DFT results

ordered In0.75Ga0.25Se (P3m1, no. 156), -2.4% uniaxial deformation along [11-20] by PBE0@PBE -> calculated minimum direct band gap 1.865 eV
C15 ZrCr2 (Fd-3m) by MACE-MPA-0 (machine-learned potential) -> polycrystalline shear modulus in the Voigt-Reuss-Hill approximation 38.22 GPa, Hill Young's modulus EH 107.4 GPa, elastic tensor component C11 215.8 GPa, elastic tensor component C12 176.2 GPa, elastic tensor component C44 59.27 GPa, Poisson's ratio νH in the Hill approximation 0.406
C12H30I4N2 (C2/m, no. 12), under an applied pressure of 6 GPa by r²SCAN+D3(BJ)-ATM -> calculated minimum direct band gap 2.199 eV
Sc4BiTe3 (Pmmm, no. 47) by r2SCAN -> calculated band gap 0.00 eV
Ga2SSeTe (Pm, no. 6) by r²SCAN+D3(BJ) (remark: doubtful) -> electron effective mass m* 0.36 mₑ
C4H4I2HgN2 (C2/c) by HSE06+D3(BJ) -> calculated band gap 2.84 eV
Ti7C2N5 (C2/m), at 8 GPa by MACE-MPA-0 (machine-learned potential) -> atomic volume 9.5 A^3/atom
Sc3CuAu (P2/m, no. 10) by PET-OMat-S (machine-learned potential) -> atomic volume 21.1 A^3/atom
CrNi5 (P4/mmm, no. 123) by MACE-MPA-0 (machine-learned potential) -> elastic tensor component C44 130.3 GPa, Poisson's ratio νH in the Hill approximation 0.305, polycrystalline longitudinal sound velocity 6.232 km/s, transverse acoustic velocity vT in polycrystalline form 3.300 km/s, Debye temperature (elastic) 494.2 K
lithium niobite (LiNbO2), -1.5% uniaxial deformation along [1-100] by HSE06 -> mean ε_trans 0.298 %
VNi5Cu2 (I4/mmm, no. 139), +2.4% biaxial strain in (001), no Poisson relaxation by OFR2 -> calculated band gap 0.00 eV
Sr2CdAg4Ga3 (P-4m2, no. 115) by PET-OMAD-S (machine-learned potential) -> elastic tensor component C44 23.08 GPa, Poisson's ratio νH in the Hill approximation 0.370, polycrystalline longitudinal sound velocity 3.370 km/s, transverse acoustic velocity vT in polycrystalline form 1.531 km/s, Debye temperature (elastic) 183.8 K
MnAu8Cu2 (C2/m, no. 12), +1.5% isotropic strain within the (100) plane by PBEsol -> density of states within about 0.4 eV of the Fermi energy 0.324 states/eV per atom, spin polarization around the Fermi energy -7.93 %, largest local spin magnetic moment μ_spin 4.026 μB, energy difference ΔE with respect to the unstrained lattice 2.297 meV atom⁻¹, mean in-plane stress (negative in compression) 1.498 GPa
Sr2Zn3Ga4Pb (P-4m2), +1.6% uniaxial strain along [110], other dimensions held by r2SCAN -> density of states within about 0.2 eV of the Fermi energy 0.327 states/eV per atom, energy difference ΔE with respect to the unstrained lattice 1.225 meV atom⁻¹, stress along the uniaxial loading direction (positive for tension) 1.407 GPa
Ba4SbTe2I (P2) by HSE06 -> calculated band gap 1.15 eV
Na2MgBr2Cl2 (I4/mmm) by PBEsol (remark: without LO-TO splitting) -> maximum zone-center phonon frequency (no LO-TO splitting) 337 cm-1
C2F6Zn (P21/c, no. 14), under an applied pressure of 2 GPa by rVV10 -> atomic volume 12.0 A^3/atom
LaCr12 (I4/mmm, no. 139) by PBEsol+DMFT -> maximum PM-phase persistent d-shell moment 0.362 μB, largest equal-time local magnetic moment of any d shell 2.105 μB, quasiparticle mass enhancement factor m*/mb 1.341
Sc2Pt8P (P4/mmm, no. 123) by SevenNet-l3i5 (machine-learned potential) (remark: without LO-TO splitting) -> maximum zone-center phonon frequency (no LO-TO splitting) 302 cm-1
chalcopyrite AgAlSe2, -0.5% isotropic strain within the (001) plane by HSE06 -> perpendicular strain ε⊥ along the (001) normal 0.702 %
ordered RuAs1.5P0.5 (Pm, no. 6), -2.4% isotropic strain within the (001) plane by r²SCAN0 -> calculated band gap 1.70 eV
Sc2RuAu (Fm-3m), on the lattice of Sc2RuPd by vdW-DF-C09 -> bulk modulus B0 176 GPa
VTe2 (Pnnm, no. 58), constrained to the MnTe2 lattice by v2-sregTM -> net magnetization 0.00 μ_B/atom
Y3NbO7 (Pnma, no. 62), constrained to the La3NbO7 lattice by HSE12 -> calculated band gap 4.85 eV